DFT results

| Crystal | Case | Method | Remark | E(0/-1) − EV, with EV of Si [eV] |
|---|---|---|---|---|
| SiO2/Si(001) interface (model 4) | Si dangling bond (backed by three Si, a centre of the Pb family) near the interface, 1.3 Å into the Si from interface 1 | TASK | one site in one model; the same calculation in HSE06 failed its lab check | 0.80 |